* product adduct in the gas-phase ligand-exchange reaction of AlCl3 with AlI3 to give AlCl2I and AlClI2, multiplicity: singlet: r2SCAN-D4//ωB97X-D3(BJ) (remark: not checked against measurements) H − H(separated reactants) at 298 K -116.4 kJ mol⁻¹
* reactant complex of the gas-phase oxidative addition RhCp + SiH2Cl2 → RhH(SiHCl2)Cp, triplet electronic state: r2SCAN-D4//ωB97X-D3(BJ) (remark: not checked against measurements) H − H(separated reactants) at 298 K -103.3 kJ mol⁻¹
* pre-reaction complex of the gas-phase oxidative addition Co(CO)2(NO) + CH3OH → CoH(CH3O)(CO)2(NO), multiplicity: singlet: PW6B95-D3(BJ)//ωB97X-D3(BJ) (remark: not checked against measurements; spin-contaminated) H − H(separated reactants) at 298 K -55.7 kJ mol⁻¹
* product complex of the gas-phase reaction Si(CH3)3(N(CH3)2) + Si(O)(OSiH3)3 → Si(CH3)3(N(CH2)(CH3)) + Si(OH)(OSiH3)3, doublet; second reactant: a molecular model of a non-bridging oxygen, which is an Si-O radical; surface modeled: silica: PBE0-D3(BJ)//ωB97X-D3(BJ) (remark: not checked against measurements) H − H(separated reactants) at 298 K -176.5 kJ mol⁻¹
* reactant complex of the gas-phase protolysis Ir(EtCp)(chd) + HCl → Ir(chd)Cl + EtCpH, singlet; EtCpH: 1-ethylcyclopentadiene, chd: 1,3-cyclohexadiene: PBE0-D3(BJ)//ωB97X-D3(BJ) (remark: not checked against measurements) H − H(separated reactants) at 298 K -28.5 kJ mol⁻¹
* ligand-transfer intermediate in the gas-phase reaction ScCl3 + AlI3 → ScCl2I + AlClI2, S = 0, new bonds formed and old bonds not yet broken: PBE0-D3(BJ)//ωB97X-D3(BJ) (remark: not checked against measurements) H − H(separated reactants) at 298 K -153.8 kJ mol⁻¹
* entrance-channel complex for gas-phase MoOCl4 + B(OH)(OSiH3)2 → MoO(OB(OSiH3)2)Cl3 + HCl, singlet; second reactant: a molecular model of boron's hydroxyl; surface modeled: silica: PBE0-D3(BJ)//ωB97X-D3(BJ) (remark: not checked against measurements) H − H(separated reactants) at 298 K -43.5 kJ mol⁻¹
* the reactant complex of the gas-phase reaction MoO2Br2 + SiH(OSiH3)3 → MoO2(Si(OSiH3)3)Br + HBr, singlet; second reactant: a molecular model of a hydride; surface modeled: silica: PW6B95-D3(BJ)//ωB97X-D3(BJ) (remark: not checked against measurements) H − H(separated reactants) at 298 K -34.6 kJ mol⁻¹
* reactant complex of the gas-phase protolysis MoO2Br2 + (CH3)2NNH2 → MoO2(CH3N(CH3)NH)Br + HBr, multiplicity: singlet: PW6B95-D3(BJ)//ωB97X-D3(BJ) (remark: not checked against measurements) H − H(separated reactants) at 298 K -79.6 kJ mol⁻¹
* reactant complex of the gas-phase reaction MoH2Cp2 + B(OH)(OSiH3)2 → MoH(OB(OSiH3)2)Cp2 + H2, singlet; second reactant: a molecular model of boron's hydroxyl; surface modeled: silica: PBE0-D3(BJ)//ωB97X-D3(BJ) (remark: not checked against measurements) H − H(separated reactants) at 298 K -37.4 kJ mol⁻¹
* reactant complex of the gas-phase oxidative addition Ru(cymene) + SiH2Cl2 → Ru(SiH2Cl)(cymene)Cl, triplet; cymene: p-cymene: ωB97M-V//ωB97X-D3(BJ) (ωB97X-V for some structures) (remark: not checked against measurements) H − H(separated reactants) at 298 K -20.3 kJ mol⁻¹
* entrance-channel complex of the gas-phase MoO2Br2 + Si(CH3)(OSiH3)3 → MoO2(CH3)Br + SiBr(OSiH3)3 reaction, singlet; second reactant: a molecular model of a methyl; surface modeled: a low-k organosilicate: PBE0-D3(BJ)//ωB97X-D3(BJ) (remark: not checked against measurements) H − H(separated reactants) at 298 K -31.7 kJ mol⁻¹